First-principles data

1. a Si vacancy with added 3 H near the interface of HfO2/SiO2 on Si0.75Ge0.25(001) strained to Si, 3.1 Å into the Si0.75Ge0.25 from interface 1, the upper (001) face of Si0.75Ge0.25 against SiO2: HSE (remark: one site in one model; the defect moves or rebonds away from this site; not checked against measurements) binding energy (positive if bound) relative to 3 separate atoms of interstitial H 6.6 Å into the Si0.75Ge0.25 (Fermi level at mid-gap of Si0.75Ge0.25) 6.86 eV, binding energy (positive if bound) relative to 3 separate atoms of interstitial H 6.6 Å into the Si0.75Ge0.25 (Fermi level at the CBM of Si0.75Ge0.25) 5.09 eV